CH adsorbed on Ir(111) precovered with 15.5 Zn per nm² (1.03 nm² cell) was studied in r²SCAN+rVV10//rev-vdW-DF2 (remark: the same calculation in rev-vdW-DF2 missed its lab check on clean surfaces), where its formation energy (against CH4(g) and H2(g)) equals 2.87 eV and its change in adsorption energy from the clean surface (positive if weaker) equals 2.46 eV. Within RPBE//r²SCAN+rVV10, the reaction Ru(cymene)(chd) → C16H21Ru* + H* (by C-H scission; Ru(cymene)(chd) = (1,3-cyclohexadiene)(p-cymene)ruthenium) on clean C54-TiSi₂(001) (1.57 nm² cell) (remark: r2SCAN+rVV10 missed its lab check on barriers; a higher saddle may lie on the way; the slab has a lower form) is found to have a transition-state energy (relative to the separated reactants) of 0.06 eV. Within DD-RSH-CAM, the point defect Clᵢ in rutile tin dioxide (remark: a lower state may be missing; a further charge may be stable; this method missed its lab check) is found to have a highest stable charge of 3 e and a lowest stable charge of -1 e. an isolated neutral C–Xe atom pair (lowest electronic state found, classical scattering by the repulsive part of the potential, by centre-of-mass energy) was studied in scalar-relativistic ωB97M-V (remark: not checked against measurements), where its momentum-transfer cross section (at 100 eV) equals 3.19 Å², its momentum-transfer cross section (at 300 eV) equals 1.76 Å², its momentum-transfer cross section (at 1000 eV) equals 0.813 Å² and its momentum-transfer cross section (at 3000 eV) equals 0.349 Å². One impact of a neutral 14.3 eV Xe atom on Pt(111) without adsorbates (incident at 45° from the normal, on a line that passes 1.71 Å from Pt at the top and 0.47 Å from Pt at the top, slab at 0 K, at the moment of the greatest force on the projectile) was studied in PBEsol on r²SCAN geometries (remark: not checked against measurements; one trajectory, not a mean), where its potential energy (relative to the slab at rest and the projectile far away) equals 4.15 eV. AlHBr₂* → AlHBr* + Br* on Al/Sc-terminated Al₃Sc(111) was studied in harmonic transition-state theory on rev-vdW-DF2 (remark: this method missed its lab check on barriers; the saddle has no imaginary mode on a rigid slab; the saddle is mainly another motion than the bond's breaking), where its log10 of the forward rate constant in s⁻¹ (200 °C) equals 10.9, its log10 of the forward rate constant in s⁻¹ (300 °C) equals 11.0, its log10 of the forward rate constant in s⁻¹ (400 °C) equals 11.1, its log10 of the backward rate constant in s⁻¹ (300 °C, per site at unit coverages) equals 9.0 and its log10 of the reaction probability per collision from the gas (300 °C) equals 0.0. Within ωB97M-V/SMD//B3LYP-D4, the H₃O⁺-assisted aqueous reaction of HF with the low-k SiOCH model cluster Si(CH₃)(OH)₂-OH that breaks the Si–O bond (3 further explicit waters, etchant at 1 mol/L, its parts already together, associative path) (remark: this method missed its lab check) is found to have a Gibbs energy barrier at 25 °C (largest rise from the reactants or any minimum reached first) of 65.0 kJ/mol and a log10 of the Eyring rate per bond in s⁻¹ (25 °C, 1 mol/L of preassociated etchant) of 1.4. Cr(CO)₆ on hydroxylated anatase TiO₂(001) with 4.7 terminal OH per nm² (coverage 0.78 per nm², intact) was studied in rev-vdW-DF2//r²SCAN+rVV10 (remark: not checked against measurements; the real surface's reconstruction is left out), where its adsorption energy (negative if bound) equals -0.42 eV.